Simulation summary

hybrid DFT (HSE06) gives Al6As5P (P-4m2) a computed max. energy gap near EF of 2.054 eV and a computed HOMO-LUMO gap of 2.054 eV. hybrid DFT (HSE06) gives a Hg_Zn center (site 1 of 2) in MgO2Zn (Pmma) (on 1 of 8 sublattice sites) a computed max. energy gap near EF of 3.181 eV and a computed HOMO-LUMO gap of 3.181 eV. Experiment gives Mg0.5Zn0.5O (alloy) a band gap of 4.5 eV (film, metastable solid solution).